When the gallium–tantalum complex (Ga_Sn–Ta_Sn) in rutile SnO₂ (charge +1, spin 1/2, about Cs symmetry, nucleus: Sn with 6 O at 2.05 to 2.09 Å, 4.73 Å from the atom with the most spin, mean of 2 alike) is calculated with r²SCAN on HSE06 geometries (remark: the isotropic part lacks core polarization), the ¹¹⁹Sn isotropic hyperfine parameter is 37.7 MHz and the ¹¹⁹Sn dipolar hyperfine coupling T (A∥ = a_iso + 2T) is -0.62 MHz.